DFT results

Calculations on the Ge_Al–Nᵢ pair in wurtzite aluminum nitride (P6₃mc, #186) (charge +1, spin 1/2, about Cs symmetry, nucleus: N with 1 N at 1.34 Å, 1 Ge at 1.83 Å and 1 Al at 1.88 Å, part of the defect and with the most spin) with r2SCAN on HSE06 geometries yield a quadrupole coupling eQVzz/h of ¹⁴N of -2.67 MHz and a net spin on the atom (in its Voronoi cell) of 0.555 electrons.
With PBEsol on HSE06 geometries, we obtain for the Ge_La–N_O pair in hexagonal lanthanum oxide (charge +3, spin 1/2, on the O site with 4 La at a mean 2.39 Å, about C1 symmetry, nucleus: N with 1 O at 1.35 Å, 1 Ge at 1.91 Å and 2 La at 2.71 to 2.86 Å, part of the defect and with the most spin) (remark: the sign means little, as η is near 1) a quadrupole coupling eQVzz/h of ¹⁴N of 3.92 MHz.
Calculations on Al on B's site next to B on N's site in h-BN (P63/mmc) (at the measured lattice, charge -1, spin 1/2, about Cs symmetry, nucleus: N with 2 B at 1.41 Å and 1 Al at 1.77 Å, 3.13 Å from the atom with the most spin, mean of 2 alike) with r2SCAN on HSE06 geometries yield a quadrupole coupling eQVzz/h of ¹⁴N of -1.96 MHz and a net spin on the atom (in its Voronoi cell) of 0.016 electrons.
Calculations on Ni on Si's site in Si2N2O (Cmc21) (charge -1, spin 3/2, about C1 symmetry, nucleus: N with 2 Si at 1.68 Å and 1 Ni at 1.88 Å, 1.88 Å from the atom with the most spin, mean of 2 alike) with r2SCAN on HSE06 geometries yield a quadrupole coupling eQVzz/h of ¹⁴N of -1.50 MHz and a net spin on the atom (in its Voronoi cell) of 0.216 electrons.